Calculated properties

crystal & system & theory & remark & log₁₀ k at 100 °C (barrier crossing, k in s⁻¹) & log₁₀ k at 200 °C (barrier crossing, k in s⁻¹) & log₁₀ k at 300 °C (barrier crossing, k in s⁻¹) & log₁₀ k at 400 °C (barrier crossing, k in s⁻¹) \\
\hline
OH-terminated α-cristobalite SiO2(101) with 4.9 OH nm⁻² as single silanols & reaction O-Ta(NMe2)4* → O-TaH(NMe2)3* + MeN=CH2 (β-hydride elimination; following O-H* + Ta(NMe2)5 → O-Ta(NMe2)4* + HNMe2; the grafted Ta is bonded to one O of the surface), 1.63 nm² surface cell & transition-state theory on rev-vdW-DF2//r²SCAN+rVV10 & not checked against measurements; a lower path may exist; the products lie above the transition state; the saddle may be that of another motion & -9.5 & -4.7 & -1.5 & 0.7 \\